DFT results

monoclinic AuCr₃O₈ (space group C2/m) was studied in r²SCAN+U shifted to the HSE06 gap, where its static index of refraction (electronic only) equals 2.41, its electronic contribution to the dielectric constant equals 5.80, its optical constant n at 589 nm equals 2.82, its birefringence Δn at long wavelengths equals 0.389, its birefringence (λ = 589 nm) equals 0.753 and its E_onset (direct absorption, α = 1/μm) equals 2.28 eV.
KNaScF5 (space group C2/c) was studied in r²SCAN shifted to the HSE06 gap, where its static index of refraction (electronic only) equals 1.39, its electronic contribution to the dielectric constant equals 1.93, its optical constant n at 589 nm equals 1.39, its birefringence Δn at long wavelengths equals 0.025, its birefringence (λ = 589 nm) equals 0.027 and its Abbe coefficient equals 82.
Ba2HfSe3S (space group Immm) was studied in r²SCAN+rVV10 shifted to the HSE06 gap, where its static index of refraction (electronic only) equals 2.61, its electronic contribution to the dielectric constant equals 6.83, its optical constant n at 589 nm equals 2.96, its birefringence Δn at long wavelengths equals 0.044, its birefringence (λ = 589 nm) equals 0.097 and its E_onset (direct absorption, α = 1/μm) equals 1.64 eV.
Within r²SCAN+U shifted to the HSE06 gap, orthorhombic CaMn₂O(PO₄)₂ (space group Pnma) is found to have a static index of refraction (electronic only) of 1.93, an electronic contribution to the dielectric constant of 3.71, an optical constant n at 589 nm of 2.19, a birefringence Δn at long wavelengths of 0.156, a birefringence (λ = 589 nm) of 0.239 and an E_onset (direct absorption, α = 1/μm) of 2.35 eV.
Within r²SCAN+rVV10 shifted to the HSE06 gap, monoclinic NaTl₅Cl₆ (space group C2/m) is found to have a static index of refraction (electronic only) of 2.05, an electronic contribution to the dielectric constant of 4.20, an optical constant n at 589 nm of 2.14, a birefringence Δn at long wavelengths of 0.012, a birefringence (λ = 589 nm) of 0.013 and an Abbe coefficient of 16.
triclinic Ti₂ON₂ (space group P1) was studied in r²SCAN shifted to the HSE06 gap, where its static index of refraction (electronic only) equals 2.99, its electronic contribution to the dielectric constant equals 8.93, its optical constant n at 589 nm equals 3.30, its birefringence Δn at long wavelengths equals 0.046, its birefringence (λ = 589 nm) equals 0.078 and its E_onset (direct absorption, α = 1/μm) equals 2.51 eV.
Within r²SCAN shifted to the HSE06 gap, rhombohedral Li₆TlNbO₆ (space group R3̄m) is found to have a static index of refraction (electronic only) of 2.10, an electronic contribution to the dielectric constant of 4.40, an optical constant n at 589 nm of 2.17, a birefringence Δn at long wavelengths of 0.063, a birefringence (λ = 589 nm) of 0.074 and an Abbe coefficient of 22.
hexagonal Cs₄K₂SbAs (space group P6̄m2) was studied in r²SCAN+rVV10 shifted to the HSE06 gap, where its static index of refraction (electronic only) equals 2.60, its electronic contribution to the dielectric constant equals 6.75, its optical constant n at 589 nm equals 2.12, its birefringence Δn at long wavelengths equals 0.068, its birefringence (λ = 589 nm) equals 1.593 and its E_onset (direct absorption, α = 1/μm) equals 1.10 eV.
Within r²SCAN+rVV10 shifted to the HSE06 gap, rhombohedral RbLaIn₂Cl₆ (space group R3) is found to have a static index of refraction (electronic only) of 1.86, an electronic contribution to the dielectric constant of 3.46, an optical constant n at 589 nm of 1.92, a birefringence Δn at long wavelengths of 0.007, a birefringence (λ = 589 nm) of 0.006 and an Abbe coefficient of 21.
tetragonal PZO (space group I4/mcm) was studied in r²SCAN shifted to the HSE06 gap, where its static index of refraction (electronic only) equals 2.39, its electronic contribution to the dielectric constant equals 5.69, its optical constant n at 589 nm equals 2.48, its birefringence Δn at long wavelengths equals 0.030, its birefringence (λ = 589 nm) equals 0.024 and its Abbe coefficient equals 19. Measurements on PbZrO3 (Pbam) find a refractive index of 2.2 (at 589 nm, greatest principal value) and an electronic permittivity of 4.8.
monoclinic HfV₃O₉ (space group Cc) was studied in r²SCAN+U shifted to the HSE06 gap, where its static index of refraction (electronic only) equals 2.07, its electronic contribution to the dielectric constant equals 4.27, its optical constant n at 589 nm equals 2.50, its birefringence Δn at long wavelengths equals 0.102, its birefringence (λ = 589 nm) equals 0.529 and its E_onset (direct absorption, α = 1/μm) equals 2.10 eV.
monoclinic potassium hexachloromolybdate(III) (space group P2₁/c) was studied in r²SCAN+U+rVV10 shifted to the HSE06 gap, where its static index of refraction (electronic only) equals 1.77, its electronic contribution to the dielectric constant equals 3.13, its optical constant n at 589 nm equals 1.81, its birefringence Δn at long wavelengths equals 0.010, its birefringence (λ = 589 nm) equals 0.012 and its Abbe coefficient equals 27. As measured, it has a refractive index of 1.702 (greatest principal value, N'g).
Within r²SCAN shifted to the HSE06 gap, hexagonal Ba₂RhNbO₆ (space group P6₃/mmc) is found to have a static index of refraction (electronic only) of 2.35, an electronic contribution to the dielectric constant of 5.53, an optical constant n at 589 nm of 2.48, a birefringence Δn at long wavelengths of 0.062, a birefringence (λ = 589 nm) of 0.089 and an Abbe coefficient of 13.
Within r²SCAN+rVV10 shifted to the HSE06 gap, C12H13N3O2S (space group P-1) is found to have a static index of refraction (electronic only) of 1.80, an electronic contribution to the dielectric constant of 3.23, an optical constant n at 589 nm of 1.85, a birefringence Δn at long wavelengths of 0.336, a birefringence (λ = 589 nm) of 0.396 and an Abbe coefficient of 18.
half-Heusler ZrPdSn was studied in r²SCAN shifted to the HSE06 gap, where its static index of refraction (electronic only) equals 4.20, its electronic contribution to the dielectric constant equals 17.7, its optical constant n at 589 nm equals 4.93, its E_onset (direct absorption, α = 1/μm) equals 1.45 eV, its calculated absorption edge offset above Eg equals 0.79 eV and its E_onset (direct absorption, α = 10/μm) equals 1.68 eV.
Within r²SCAN shifted to the HSE06 gap, orthorhombic Bi₂NbO₅F (space group Pca2₁) is found to have a static index of refraction (electronic only) of 2.27, an electronic contribution to the dielectric constant of 5.17, an optical constant n at 589 nm of 2.35, a birefringence Δn at long wavelengths of 0.127, a birefringence (λ = 589 nm) of 0.144 and an Abbe coefficient of 24.
CaMn3O5 (space group P21/m) was studied in r²SCAN+U shifted to the HSE06 gap, where its static index of refraction (electronic only) equals 3.71, its electronic contribution to the dielectric constant equals 13.8, its optical constant n at 589 nm equals 1.98, its birefringence Δn at long wavelengths equals 2.572, its birefringence (λ = 589 nm) equals 1.396 and its E_onset (direct absorption, α = 1/μm) equals 0.63 eV.
Within r²SCAN shifted to the HSE06 gap, monoclinic Pd₂As₂O₇ (space group C2/m) is found to have a static index of refraction (electronic only) of 2.04, an electronic contribution to the dielectric constant of 4.14, an optical constant n at 589 nm of 2.14, a birefringence Δn at long wavelengths of 0.325, a birefringence (λ = 589 nm) of 0.396 and an E_onset (direct absorption, α = 1/μm) of 2.93 eV.
orthorhombic RbBaCrO₄ (space group Pnma) was studied in r²SCAN+U shifted to the HSE06 gap, where its static index of refraction (electronic only) equals 1.87, its electronic contribution to the dielectric constant equals 3.49, its optical constant n at 589 nm equals 1.94, its birefringence Δn at long wavelengths equals 0.014, its birefringence (λ = 589 nm) equals 0.040 and its E_onset (direct absorption, α = 1/μm) equals 2.38 eV.
LiCaSb (space group Pnma) was studied in r²SCAN shifted to the HSE06 gap, where its static index of refraction (electronic only) equals 2.99, its electronic contribution to the dielectric constant equals 8.95, its optical constant n at 589 nm equals 3.68, its birefringence Δn at long wavelengths equals 0.023, its birefringence (λ = 589 nm) equals 0.070 and its E_onset (direct absorption, α = 1/μm) equals 1.83 eV.
Rb2KMnO4 (space group Imm2) was studied in r²SCAN+U shifted to the HSE06 gap, where its static index of refraction (electronic only) equals 1.71, its electronic contribution to the dielectric constant equals 2.94, its optical constant n at 589 nm equals 1.75, its birefringence Δn at long wavelengths equals 0.013, its birefringence (λ = 589 nm) equals 0.013 and its Abbe coefficient equals 24.
Within r²SCAN+U+rVV10 shifted to the HSE06 gap, tetragonal Rb₃Mn₂Cl₇ (space group I4/mmm) is found to have a static index of refraction (electronic only) of 1.70, an electronic contribution to the dielectric constant of 2.89, an optical constant n at 589 nm of 1.73, a birefringence Δn at long wavelengths of 0.004, a birefringence (λ = 589 nm) of 0.004 and an Abbe coefficient of 41.
Within r²SCAN+rVV10 shifted to the HSE06 gap, triclinic C₁₂H₁₄FeN₂O₂S₂ (space group P1̄) is found to have a static index of refraction (electronic only) of 1.87, an electronic contribution to the dielectric constant of 3.48, an optical constant n at 589 nm of 1.92, a birefringence Δn at long wavelengths of 0.114, a birefringence (λ = 589 nm) of 0.104 and an Abbe coefficient of 21.
Within r²SCAN+rVV10 shifted to the HSE06 gap, rhombohedral ordered Sr₀.₅Ca₀.₅Te (space group R3̄m) is found to have a static index of refraction (electronic only) of 2.37, an electronic contribution to the dielectric constant of 5.62, an optical constant n at 589 nm of 2.54, a birefringence Δn at long wavelengths of 0.003, a birefringence (λ = 589 nm) of 0.005 and an E_onset (direct absorption, α = 1/μm) of 3.36 eV.
Within r²SCAN+rVV10 shifted to the HSE06 gap, rhombohedral Tl₂SrSnCl₆ (space group R3) is found to have a static index of refraction (electronic only) of 1.93, an electronic contribution to the dielectric constant of 3.73, an optical constant n at 589 nm of 1.99, a birefringence Δn at long wavelengths of 0.036, a birefringence (λ = 589 nm) of 0.037 and an Abbe coefficient of 21.
rhombohedral NaCeIn₂Br₆ (space group R3) was studied in r²SCAN+U shifted to the HSE06 gap, where its static index of refraction (electronic only) equals 1.82, its electronic contribution to the dielectric constant equals 3.30, its optical constant n at 589 nm equals 1.86, its birefringence Δn at long wavelengths equals 0.016, its birefringence (λ = 589 nm) equals 0.018 and its Abbe coefficient equals 30.
triclinic CuMgMn₄O₈ (space group P1) was studied in r²SCAN+U shifted to the HSE06 gap, where its static index of refraction (electronic only) equals 2.25, its electronic contribution to the dielectric constant equals 5.08, its optical constant n at 589 nm equals 2.52, its birefringence Δn at long wavelengths equals 0.139, its birefringence (λ = 589 nm) equals 0.131 and its E_onset (direct absorption, α = 1/μm) equals 2.12 eV.
monoclinic niobium oxyphosphate (space group P2₁/c) was studied in r²SCAN shifted to the HSE06 gap, where its static index of refraction (electronic only) equals 1.90, its electronic contribution to the dielectric constant equals 3.60, its optical constant n at 589 nm equals 1.96, its birefringence Δn at long wavelengths equals 0.058, its birefringence (λ = 589 nm) equals 0.068 and its Abbe coefficient equals 20.
orthorhombic Rb₂PdI₃Br (space group Amm2) was studied in r²SCAN+rVV10 shifted to the HSE06 gap, where its static index of refraction (electronic only) equals 1.94, its electronic contribution to the dielectric constant equals 3.75, its optical constant n at 589 nm equals 2.07, its birefringence Δn at long wavelengths equals 0.347, its birefringence (λ = 589 nm) equals 0.500 and its E_onset (direct absorption, α = 1/μm) equals 2.74 eV.
Within r²SCAN shifted to the HSE06 gap, monoclinic KGd(CO₃)₂ (space group C2/c) is found to have a static index of refraction (electronic only) of 1.64, an electronic contribution to the dielectric constant of 2.68, an optical constant n at 589 nm of 1.65, a birefringence Δn at long wavelengths of 0.120, a birefringence (λ = 589 nm) of 0.125 and an Abbe coefficient of 63.
Cs2Rb4Be2O5 (space group C2/m) was studied in r²SCAN shifted to the HSE06 gap, where its static index of refraction (electronic only) equals 1.75, its electronic contribution to the dielectric constant equals 3.06, its optical constant n at 589 nm equals 1.78, its birefringence Δn at long wavelengths equals 0.021, its birefringence (λ = 589 nm) equals 0.022 and its Abbe coefficient equals 30.
K2InPuF8 (space group I-4m2) was studied in r²SCAN shifted to the HSE06 gap, where its static index of refraction (electronic only) equals 1.53, its electronic contribution to the dielectric constant equals 2.34, its optical constant n at 589 nm equals 1.55, its birefringence Δn at long wavelengths equals 0.018, its birefringence (λ = 589 nm) equals 0.022 and its Abbe coefficient equals 41.